crystal & system & functional & remark & Eth (thermochemical, 0 K) [eV] \\
\hline
gas-phase dissociative electron attachment e⁻ + GaMe(OAc) → Ga(OAc) + CH3⁻ & - & r2SCAN-D4//ωB97X-D3(BJ) & not checked against measurements & 1.23 \\
dipolar dissociation (DD) channel e⁻ + In(O₂CH)₃ → [O₂CH]⁻ + [In(O₂CH)₂]⁺ + e⁻ (gas phase) & - & r2SCAN-D4//ωB97X-D3(BJ) & not checked against measurements & 8.21 \\
gas-phase dissociative electron attachment e⁻ + Cu(hfac)(vtms) → Cu(vtms) + hfac⁻ & hfac: hexafluoroacetylacetonato, vtms: vinyltrimethylsilane & ωB97M-V//ωB97X-D3(BJ) & not checked against measurements & 1.15 \\
gas-phase dissociative electron attachment e⁻ + MgCl(OiPr) → MgCl + OiPr⁻ & - & r2SCAN-D4//ωB97X-D3(BJ) & not checked against measurements & 2.17 \\
the gas-phase ion-pair formation e⁻ + WF5(OiPr) → WF4(OiPr)⁺ + F⁻ + e⁻ & - & r2SCAN-D4//ωB97X-D3(BJ) & not checked against measurements & 9.29 \\
gas-phase EI fragmentation MoCl₃I + e⁻ → [MoCl₂I]⁺ + Cl + 2e⁻ & - & CCSD(T)//ωB97X-D3(BJ) & not checked against measurements; some of this molecule's thresholds have a large triples correction & 12.04 \\
gas-phase ion-pair formation e⁻ + GeMeI → GeI⁺ + CH3⁻ + e⁻ & - & ωB97M-V//ωB97X-D3(BJ) & not checked against measurements & 9.78 \\
the gas-phase ion-pair formation e⁻ + PCl2(OSiMe3) → PCl2⁻ + OSiMe3⁺ (rearranged) + e⁻ & - & B2GP-PLYP-D3(BJ)//ωB97X-D3(BJ) & not checked against measurements & 8.83 \\
the gas-phase ion-pair formation e⁻ + SnF2Br → SnFBr⁺ + F⁻ + e⁻ & - & r2SCAN-D4//ωB97X-D3(BJ) & not checked against measurements & 9.71 \\
gas-phase reaction e + AlH(NCO) → NCO⁺ + AlH + 2e & - & PBE0-D3(BJ)//ωB97X-D3(BJ) & not checked against measurements & 15.64 \\
the gas-phase dissociative ionization e⁻ + Ir(Me-amd)(C2H4)2 → Ir(Me-amd)(C2H4)⁺ + C2H4 + 2 e⁻ & Me-amd: N,N'-dimethylacetamidinato & r2SCAN-D4//ωB97X-D3(BJ) & not checked against measurements & 8.30 \\
gas-phase dissociative electron attachment e⁻ + GeCl3(dmp) → GeCl2(dmp)⁻ (rearranged) + Cl & dmp: 3-dimethylaminopropyl & r2SCAN-D4//ωB97X-D3(BJ) & not checked against measurements & 1.23 \\